{"formula": "NH₂/H-terminated GaN(101̄0) (one NH₂ on each top-layer Ga, one H on each top-layer N)", "case": "surface N atom (bonded to 3 H and Ga; donating an H bond to Cl, donating an H bond to N; 0.1 Å above the adsorbate-free surface's top heavy atom) beside reacted HCl (split into Cl (with no bond to the surface) and H (on N)), surface concentration Γ = 1.01 nm⁻²", "xc": "r2SCAN+rVV10", "remark": "other products may be lower", "length of the shortest nitrogen–hydrogen bond [Å]": 1.02, "largest bonded N–H distance [Å]": 1.05, "bond length d(N-Ga) [Å]": 1.98, "donated H-bond length (H···N) [Å]": 1.89, "donated H-bond length (H···Cl) [Å]": 2.08}